Simulation summary

single Ta atom adsorbed at a close-packed step of Pt(100)
functional: transition-state theory on RPBE with r2SCAN+rVV10's prefactor
remark: the same calculation in r2SCAN+rVV10 missed its lab check on barriers; the adatom is metastable, as it's lower once it enters or rearranges the surface
rate per path of hopping along the step's foot (25 °C): 3.8e-05 s⁻¹
rate per path of hopping along the step's foot (100 °C): 0.097 s⁻¹
rate per path of hopping along the step's foot (250 °C): 760 s⁻¹
rate per path of hopping along the step's foot (400 °C): 110000 s⁻¹

isolated Fe adatom at the A-type step (square microfacet) of Ir(111)
functional: transition-state theory on PBEsol with r2SCAN+rVV10's prefactor
remark: the same calculation in r2SCAN+rVV10 missed its lab check on barriers
rate per path of hopping along the step's foot (25 °C): 0.0076 s⁻¹
rate per path of hopping along the step's foot (100 °C): 7.4 s⁻¹
rate per path of hopping along the step's foot (250 °C): 19000 s⁻¹
rate per path of hopping along the step's foot (400 °C): 1.5e+06 s⁻¹

single Al atom adsorbed at a close-packed step of Ag(100)
functional: transition-state theory on r2SCAN+rVV10
remark: this method missed its lab check on barriers
rate per path of hopping along the step's foot (25 °C): 490000 s⁻¹
rate per path of hopping along the step's foot (100 °C): 1.3e+07 s⁻¹
rate per path of hopping along the step's foot (250 °C): 5.3e+08 s⁻¹
rate per path of hopping along the step's foot (400 °C): 4.2e+09 s⁻¹